First-principles data

compound  space group  method  slope of E_g versus pressure [meV/GPa]  computed hydrostatic deformation potential of the gap (dE_g/dlnV) [eV]  computed a_V (lowest direct gap) [eV]  logarithmic derivative of the magnetic moment with respect to volume  bulk modulus under hydrostatic loading [GPa]
Ca2PtN2  I4/mmm  r2SCAN meta-GGA  -13.4  1.22  0.96  0.32  90.6